rev-vdW-DF2 run on C adatom layer on the (100) face of rhodium, 1.16 nm² cell (remark: the surface itself rearranges) finished: work function of the adsorbate-covered surface at 15.5 per nm² = 5.48 eV, mean Bader charge per adsorbate at 15.5 per nm² = -0.51 e
r2SCAN+rVV10 run on I-adsorbed Ru(0001) (θ = 5.3 I/nm², initially adsorbate-free surface), 0.76 nm² cell (remark: this method missed its lab check on level shifts) finished: electron work function = 4.17 eV, work function change relative to the unmodified surface = -0.91 eV
rev-vdW-DF2//r2SCAN+rVV10 run on initially bare NbN(100), after replacing 5.2 N per nm² by O, 0.78 nm² cell (remark: the slab may be too thin) finished: electron work function = 4.80 eV, work function change relative to the unmodified surface = 1.24 eV
rev-vdW-DF2 run on NO overlayer on Al-terminated D023-ZrAl3(110), 1.47 nm² cell (remark: the surface itself rearranges; at best metastable in rev-vdW-DF2) finished: work function of the adsorbate-covered surface at 4.1 per nm² = 4.38 eV, work function of the adsorbate-covered surface at 5.4 per nm² = 4.67 eV, work function of the adsorbate-covered surface at 7.5 per nm² = 5.30 eV
PBEsol on rescaled r2SCAN geometries run on cubic HfN (hafnium nitride) in Fm-3m, No. 225, freestanding 1.13-nm-thick (100)-oriented thin film, 5 atomic layers (remark: this method missed its lab check on elements' work functions) finished: Φ = 2.36 eV
rev-vdW-DF2//r2SCAN+rVV10 run on initially bare (100) surface of ZrN after replacing 2.4 N per nm² with 3 Cl each, 0.84 nm² cell finished: electron work function = 5.45 eV, work function change relative to the unmodified surface = 2.72 eV
PBEsol on rescaled r2SCAN geometries run on hexagonal Al3Ir in P63/mmc, No. 194, freestanding 1.94-nm-thick (10-10)-oriented thin film, 16 atomic layers, both faces Al-terminated (remark: this method missed its lab check on elements' work functions; partly reconstructed from the ideal cut) finished: Φ = 4.28 eV
PBEsol on rescaled r2SCAN geometries run on hexagonal Ti (titanium) in P63/mmc, No. 194, freestanding 2.9-nm-thick (10-11)-oriented thin film, 26 atomic layers, both faces Ti-terminated and cut 0.37 Å above the next layer (remark: this method missed its lab check on elements' work functions) finished: Φ = 4.19 eV
PBEsol on rescaled r2SCAN geometries run on tetragonal TiAl (titanium aluminide) in P4/mmm, No. 123, freestanding nanowire (growth direction [110], diameter 1.14 nm), indices of the four-atom cell, 18 atoms per repeat, as Al9Ti9 (remark: this method missed its lab check on elements' work functions) finished: Φ = 4.09 eV
DFT (r2SCAN) run on cubic CoSi (cobalt monosilicide) in P213, No. 198, freestanding 0.62-nm-thick (110)-oriented thin film, 12 atomic layers, both faces Si-terminated and cut 0.58 Å above the next Co/Si layer, with 3.7 H atoms/nm² adsorbed in an ordered layer on the top face (remark: this method missed its lab check on elements' work functions; magnetic here, unlike the bulk, perhaps spuriously) finished: work function Φ averaged over both faces = 5.02 eV
rev-vdW-DF2 run on NH2 adlayer on the Al/Ru-terminated RuAl(110) surface, 1.01 nm² cell finished: work function of the adsorbate-covered surface at 1.0 per nm² = 4.53 eV, mean Bader charge per adsorbate at 1.0 per nm² = -0.35 e, work function of the adsorbate-covered surface at 3.9 per nm² = 3.67 eV, mean Bader charge per adsorbate at 3.9 per nm² = -0.50 e, work function of the adsorbate-covered surface at 5.9 per nm² = 3.11 eV, mean Bader charge per adsorbate at 5.9 per nm² = -0.47 e
RPBE on rescaled r2SCAN geometries run on hexagonal TaSi2 (tantalum disilicide) in P6222, No. 180, freestanding 1.75-nm-thick (0001)-oriented thin film, 8 atomic layers (remark: this method missed its lab check on elements' work functions) finished: Φ = 4.12 eV
rev-vdW-DF2//r2SCAN+rVV10 run on F-adsorbed Au(100) (θ = 3.0 F/nm², initially adsorbate-free surface), 1.34 nm² cell (remark: r2SCAN+rVV10 missed its lab check on level shifts) finished: electron work function = 6.27 eV, work function change relative to the unmodified surface = 0.97 eV
DFT (r2SCAN) run on orthorhombic RhSi (rhodium silicide) in Pnma, No. 62, freestanding nanowire (growth direction [100], diameter 0.94 nm), 28 atoms per repeat, as Rh14Si14 (remark: this method missed its lab check on elements' work functions; partly reconstructed from the ideal cut) finished: Φ = 4.66 eV
rev-vdW-DF2 run on adlayer of tmeda on Al-terminated NiAl(100), 1.49 nm² cell, tmeda: tetramethylethylenediamine (remark: lies above a mixture of thinner and denser layers in rev-vdW-DF2) finished: work function of the adsorbate-covered surface at 2.0 per nm² = 1.86 eV, mean Bader charge per adsorbate at 2.0 per nm² = -0.38 e
PBEsol on rescaled r2SCAN geometries run on hexagonal WC (tungsten carbide) in P-6m2, No. 187, freestanding 1.28-nm-thick (0001)-oriented thin film, 9 atomic layers, both faces W-terminated, with 6.8 F atoms/nm² adsorbed in an ordered layer on the top face (remark: this method missed its lab check on elements' work functions) finished: work function Φ averaged over both faces = 4.56 eV
r2SCAN+rVV10 run on Cl-adsorbed Ta(110) (θ = 13.0 Cl/nm², initially adsorbate-free surface), 0.92 nm² cell (remark: this method missed its lab check on level shifts) finished: electron work function = 3.94 eV, work function change relative to the unmodified surface = -1.00 eV
RPBE on rescaled r2SCAN geometries run on ZrSi2 in Cmcm, free-standing 1.32 nm diameter [001] nanowire, 30 atoms per repeat, as Zr10Si20 (remark: this method missed its lab check on elements' work functions) finished: Φ = 3.59 eV
DFT (PBEsol) run on hexagonal Co (cobalt) in P63/mmc, No. 194, freestanding 0.79-nm-thick (0001)-oriented thin film, 4 atomic layers, with 9.6 F atoms/nm² adsorbed in an ordered layer on the top face (remark: this method missed its lab check on elements' work functions) finished: work function Φ averaged over both faces = 5.53 eV
PBEsol on rescaled r2SCAN geometries run on orthorhombic Ni2Si (dinickel silicide) in Pnma, No. 62, freestanding nanowire (growth direction [010], diameter 1.05 nm), 30 atoms per repeat, as Ni20Si10 (remark: this method missed its lab check on elements' work functions) finished: Φ = 4.70 eV
RPBE on rescaled r2SCAN geometries run on tetragonal Al3Ti (titanium trialuminide) in I4/mmm, No. 139, freestanding nanowire (growth direction [001], diameter 1.06 nm), D022 structure, 48 atoms per repeat, as Al36Ti12 (remark: this method missed its lab check on elements' work functions; partly reconstructed from the ideal cut) finished: Φ = 3.96 eV
PBEsol on rescaled r2SCAN geometries run on orthorhombic TiSi2 (titanium disilicide) in Cmcm, No. 63, freestanding 0.8-nm-thick (110)-oriented thin film, 14 atomic layers, both faces Si-terminated and cut 0.40 Å above the next Si layer (remark: this method missed its lab check on elements' work functions) finished: Φ = 5.08 eV
DFT (PBEsol) run on cubic Pt (platinum) in Fm-3m, No. 225, freestanding 0.68-nm-thick (111)-oriented thin film, 3 atomic layers, with 7.5 N atoms/nm² adsorbed in an ordered layer on the top face (remark: this method missed its lab check on elements' work functions; the adsorbed layer is unstable against desorbing as molecules) finished: work function Φ averaged over both faces = 6.12 eV
PBEsol on rescaled r2SCAN geometries run on cubic TaN (tantalum nitride) in Fm-3m, No. 225, freestanding nanowire (growth direction [111], diameter 0.42 nm), 10 atoms per repeat, as Ta5N5 (remark: this method missed its lab check on elements' work functions; counted from a Fermi level inside its gap) finished: Φ = 3.78 eV
DFT (r2SCAN) run on trigonal Ni2Al3 in P-3m1, No. 164, freestanding 1.11-nm-thick (10-10)-oriented thin film, 10 atomic layers, both faces Al-terminated (remark: this method missed its lab check on elements' work functions) finished: Φ = 4.03 eV
DFT (r2SCAN) run on trigonal Pt2Al3 in P-3m1, No. 164, freestanding nanowire (growth direction [2-1-10], diameter 0.58 nm), 7 atoms per repeat, as Al4Pt3 (remark: this method missed its lab check on elements' work functions; magnetic here, unlike the bulk, perhaps spuriously) finished: Φ = 4.41 eV
r2SCAN+rVV10 run on initially bare Mo(100), after adsorbing 10.1 H per nm², 0.79 nm² cell (remark: r2SCAN+rVV10's magnetism here may be an artefact; this method missed its lab check on level shifts) finished: electron work function = 4.82 eV, work function change relative to the unmodified surface = 0.67 eV
RPBE on rescaled r2SCAN geometries run on CuAl2 in I4/mcm, free-standing 3.11 nm thick (110) film, 29 atomic layers, both faces Al-terminated and cut 1.35 Å above the next Al layer, with 4.9 N atoms/nm² adsorbed in an ordered layer on the top face (remark: this method missed its lab check on elements' work functions) finished: work function Φ averaged over both faces = 4.38 eV
r2SCAN+rVV10 run on initially bare Nb(110), after adsorbing 4.3 N per nm², 0.92 nm² cell (remark: this method missed its lab check on level shifts) finished: electron work function = 4.35 eV, work function change relative to the unmodified surface = -0.34 eV
rev-vdW-DF2//r2SCAN+rVV10 run on N-adsorbed Al(100) (θ = 6.3 N/nm², initially adsorbate-free surface), 1.27 nm² cell (remark: a rebuilt layer, which a real surface needn't reach; r2SCAN+rVV10 missed its lab check on level shifts) finished: electron work function = 3.99 eV, work function change relative to the unmodified surface = -0.45 eV
RPBE on rescaled r2SCAN geometries run on cubic TaC (tantalum carbide) in Fm-3m, No. 225, freestanding nanowire (growth direction [111], diameter 0.43 nm), 10 atoms per repeat, as Ta5C5 (remark: this method missed its lab check on elements' work functions; partly reconstructed from the ideal cut; run without spin, though it may be magnetic) finished: Φ = 4.08 eV
DFT (r2SCAN) run on Ru2Al3 in I4/mmm, free-standing 0.71 nm thick (001) film, 5 atomic layers, both faces Al-terminated and cut 1.26 Å above the next Ru layer (remark: this method missed its lab check on elements' work functions) finished: Φ = 3.37 eV